DFT results

(11-20) wurtzite copper(I) chloride surface, 3.8 Å thick film / PBE+D3(BJ) / IP 4.01 eV
PtSe4Sn, nanosheet, -2% in-plane biaxial strain / hybrid DFT (HSE06) / IP 5.84 eV